First-principles data

2H-WSe2 in P63/mmc, +4.5% shear strain between [1-100] and [0001]; DFT-r2SCAN (remark: doubtful); electron band mass 0.45 m0